Computed values

## Sn<sub>5</sub>Rh<sub>3</sub>Y<sub>2</sub> (Cmc2<sub>1</sub>), neutral Y vacancy defect (VY), Y-rich chemical potentials
r2SCAN meta-GGA results
formation energy: 2.99 eV

## Fe<sub>3</sub>MnNb<sub>2</sub> (10-12) surface (P6<sub>3</sub>/mmc)
r2SCAN meta-GGA results
surface energy γ: 2.71 J/m2

## Cs2NiSb2 (Cmcm)
r2SCAN meta-GGA results
formation energy: -0.47 eV atom⁻¹

## AlIn<sub>3</sub>P<sub>4</sub> (P-43m)
the study of doping limits (r2SCAN+rVV10, against HSE06's band edges) results
E<sub>CBM</sub> − E<sub>pin</sub> for n-type doping: -0.351 eV
p-type pinning level E<sub>pin</sub> − E<sub>VBM</sub>: -0.16 eV

## Zn<sub>2</sub>PtHf (Fm-3m)
r2SCAN meta-GGA results
V/N: 15.3 A^3/atom

## TiTa6W5 (Immm)
r2SCAN meta-GGA results
rigidity modulus: 84 GPa
E-modulus: 225 GPa

## Ga<sub>5</sub>Ir<sub>3</sub>Ac<sub>2</sub> (Ibam)
r2SCAN meta-GGA results
formation energy: -0.76 eV atom⁻¹

## MnGe<sub>2</sub>Se<sub>4</sub> (P-1)
r2SCAN+rVV10 results
V/N: 25.0 A^3/atom

## LaTa(PO4)2(SO4) (Cc)
HSE06 hybrid DFT results
V/N: 15.8 A^3/atom

## orthorhombic perovskite calcium zirconate
r2SCAN0 results
remark: without LO-TO splitting
highest-frequency Γ mode without LO–TO splitting: 798 cm⁻¹

## Ir<sub>4</sub>Ni<sub>5</sub> (I4/mmm)
r2SCAN meta-GGA results
maximum atomic magnetic moment μ<sub>max</sub>: 0.86 μ_B
volume magnetization μ<sub>0M</sub>: 0.53 T
absolute spin polarisation at the Fermi level: 33 %
FM stabilisation energy against the most favourable competing order: 25 meV per magnetic atom

## L21 SnFeRu<sub>2</sub>
r2SCAN+rVV10 results
calculated energy band gap: 0.00 eV

## Ta3Al2N (P4132), interstitial Be
r2SCAN meta-GGA results
remark: with one N atom pushed out of its site, with the framework broken
binding energy of an extra beryllium atom to the host lattice: -3.06 eV

## pyrochlore V<sub>2</sub>Lu<sub>2</sub>O<sub>7</sub> (3 3 1) surface
r2SCAN meta-GGA results
surface energy γ: 1.11 J/m2

## low-temperature lithium arsenate
derived from HSE06, and from the study of self-trapping (r2SCAN, with the carrier's self-interaction removed), with any spin-orbit correction results
calculated band gap (including any spin-orbit correction) minus the self-trapped hole level depth: 4.18 eV

## MgSnO3 (R3c)
DD-r2SCANH with spin-orbit coupling results
calculated energy band gap: 5.45 eV
experiment: MgSnO3 (phase not stated): optical gap 3.38 eV (film, direct allowed, spray-deposited from 1:1 Mg:Sn solution, annealed at 500 C, Tauc plot)

## FeNi<sub>8</sub>Pb<sub>7</sub>I<sub>8</sub>O<sub>48</sub> (P1)
r2SCAN meta-GGA results
remark: the magnetic order is undecided
maximum atomic magnetic moment μ<sub>max</sub>: 3.88 μ_B
volume magnetization μ<sub>0M</sub>: 0.00 T
FM stabilisation energy against the most favourable competing order: -24 meV per magnetic atom

## AgPdHf<sub>4</sub> (P4/mmm)
GGA-PBEsol results
V/N: 19.4 A^3/atom

## SnInCo<sub>2</sub> (Fm-3m)
r2SCAN meta-GGA results
total magnetic moment per atom: 0.42 μB per atom

## Cs<sub>2</sub>AsCl<sub>5</sub> (I4mm)
r2SCAN+rVV10 results
formation energy: -1.66 eV atom⁻¹

## Al<sub>4</sub>Ga<sub>2</sub>O<sub>9</sub> (C2/m)
HSE06 hybrid DFT results
total magnetic moment per atom: 0.00 μB per atom

## Al5O7(OH) (P63mc)
r2SCAN meta-GGA results
total magnetic moment per atom: 0.00 μB per atom

## zirconium pyrophosphate (Pnnm)
HSE06 hybrid DFT results
formation energy: -2.79 eV atom⁻¹

## perovskite dysprosium orthogallate
r2SCAN+rVV10 results
V/N: 10.9 A^3/atom